First-principles data

Ga2AuRhLa (P4/nmm, tetragonal)
functional: HSE06
computed band gap: 0.00 eV

ScHf2Mg2 (I4/mmm, tetragonal)
functional: N12-SX
computed band gap: 0.00 eV

AlGa2As2Sb (P3m1, trigonal)
functional: MS2
computed band gap: 0.00 eV

β-SnSe (Cmcm)
functional: r2SCAN+rVV10
computed band gap: 0.29 eV
lab value: SnSe (Pnma): band gap = 0.9 eV (approximate)

CTe2 (Pbcn, orthorhombic)
functional: GW (G₀W₀@r2SCAN)
computed band gap: 2.35 eV

CaO6Cl2 (C2/c), on the lattice of CaO6Br2
functional: r2SCAN
computed band gap: 5.48 eV

AlNiPdHf (P-3m1, trigonal)
functional: PBEsol
computed band gap: 0.00 eV

CaLaAuGa (P-43m)
functional: SCAN+rVV10
computed band gap: 0.00 eV

AgCd2GaS4 (Pm)
functional: MS-PBEl
computed band gap: 0.00 eV
lab value: AgCd2GaS4 (orthorhombic): optical gap = 2.15 eV (300 K, n-type)

Al3GaAsSb3 (P3m1, trigonal), -1% equibiaxial strain in (10-10)
functional: r2SCAN
computed band gap: 0.00 eV

Zn2SnAs3 (Cc)
functional: PBEsol
computed band gap: 0.00 eV

Ga5IrU (P4/mmm, tetragonal), under uniaxial strain of +1.5% in the [100] direction, other dimensions fixed
functional: HSE06
computed band gap: 0.00 eV